Calculated properties

At the rev-vdW-DF2 level, NH2NH adsorbed on Mo(321) precovered with 10.8 F per nm² (1.11 nm² cell) shows a nearest surface Mo distance from adsorbate N of 2.11 angstrom, a N–H bond length in the adsorbate of 1.03 angstrom and an adsorbate N–N bond length of 1.44 angstrom.